First-principles data

[PBEsol] germanium, P at a substitutional site (P_{Ge}), charge state +1 (remark: the host's gap nearly or wholly closes in this functional): on-site force constant of P (in any direction) = 10.1 eV/Å²